Simulation summary

orthorhombic Ba2SiS4 [Pnma, orthorhombic] by r²SCAN+rVV10 -> energy separation between the two highest valence bands 0.00 eV
triclinic HgMnBr5 [P-1, triclinic] by r²SCAN+U+rVV10 -> electron band mass 2.30 mₑ
tetragonal Y2PdZn4Ga3 [P-4m2, tetragonal] by DFT (r2SCAN) -> density of electronic states at εF 0.42 per eV per atom
hexagonal MoBr3 [P6_3/mcm, hexagonal] by r²SCAN+U+rVV10 -> pressure derivative of the band gap -107 meV/GPa, calculated dE_g/d ln V 1.41 eV, calculated V(∂Eg^dir/∂V) 1.30 eV, d ln μ/d ln V of the magnetic moment μ 0.10, incompressibility K 13.2 GPa
orthorhombic AgCu3S2 [Ibam, orthorhombic] by DFT (r2SCAN) -> single-crystal elastic constant C44 12.8 GPa, single-crystal elastic constant C55 4.8 GPa, single-crystal elastic constant C66 4.0 GPa
cubic NaEuHgSb [F-43m, cubic] by r²SCAN+rVV10 -> electron band mass 0.22 mₑ
monoclinic BaSr5Te6 [C2/m, monoclinic] by r²SCAN+rVV10 -> B/G ratio 1.61, longitudinal wave velocity 3.66 km s⁻¹, shear wave velocity 2.14 km s⁻¹, Debye-averaged speed of sound 2.37 km s⁻¹, Debye temperature 210 K, minimum phonon thermal conductivity 0.39 W/m·K
orthorhombic TiV2Ir5 [Pbam, orthorhombic], Mössbauer signal from 193Ir nuclei by DFT (r2SCAN) -> average Mössbauer isomer shift (IS) referenced to iridium metal 0.91 mm/s
LaScAg2 [P4/mmm] by DFT (r2SCAN) -> ⟨V_Bader⟩(La) 24.9 Å3, ⟨V_Bader⟩(Sc) 12.2 Å3, ⟨V_Bader⟩(Ag) 28.1 Å3
RbKGa2Pb2 [P4mm] by DFT (r2SCAN) -> calculated band gap with SOC 0.00 eV
monoclinic C14H11N3S [C2, monoclinic] by r²SCAN+rVV10 -> hole effective mass along b 25 mₑ, hole effective mass at 11° from the a axis 32 mₑ
tetragonal LaCoGeSi2 [I4mm, tetragonal] by DFT (r2SCAN) -> CIE 1976 lightness 79, a* value -1, CIELAB b* 3, C*ab 3
Tl2IrBr2Cl4 [C2/m] by r²SCAN+rVV10 -> cell volume per atom 26.1 Å^3/atom
trigonal SrV2O6 [P-31m, trigonal] by DFT (r2SCAN) -> hole effective mass in the ab plane 1.8 mₑ, hole effective mass along the c axis 1.4 mₑ
monoclinic Sc4Ni3C5 [C2/m, monoclinic] by DFT (r2SCAN) -> avg. Im ε_inter for λ from 800 to 2500 nm 29
orthorhombic LaYGa2 [Amm2, orthorhombic] by DFT (r2SCAN) -> bulk modulus B 58 GPa